Computed values

hybrid DFT (HSE06) run on oxygen vacancy with an added fluorine atom near the interface of orthorhombic Hf₀.₅Zr₀.₅O₂(100) deposited on amorphous SiO₂, 1.8 Å from interface 2, on the orthorhombic Hf₀.₅Zr₀.₅O₂ side (remark: one site in one model; not checked against measurements) finished: binding energy (positive if bound) relative to interstitial F 3.5 Å into the orthorhombic Hf0.5Zr0.5O2 (Fermi level at the VBM of orthorhombic Hf0.5Zr0.5O2) = 3.45 eV, binding energy (positive if bound) relative to interstitial F 3.5 Å into the orthorhombic Hf0.5Zr0.5O2 (Fermi level at mid-gap of orthorhombic Hf0.5Zr0.5O2) = 3.45 eV, binding energy (positive if bound) relative to interstitial F 3.5 Å into the orthorhombic Hf0.5Zr0.5O2 (Fermi level at the CBM of orthorhombic Hf0.5Zr0.5O2) = -1.07 eV